formula & symmetry & system & theory & κL,c(500 K) from DFT (r2SCAN) + phonon BTE [W/m-K] \\
\hline
SrCa2O3 & P-3m1, No. 164 & temperature: 500 & r2SCAN & 4.76 \\
In2Si2O7 & C2/m & temperature: 500 & r2SCAN & 5.90 \\
AlS & R3m, No. 160 & temperature: 500 & r2SCAN+D4 & 1.35 \\
Mg2TeSe & R3m, No. 160 & temperature: 500 & r2SCAN+rVV10 & 5.58 \\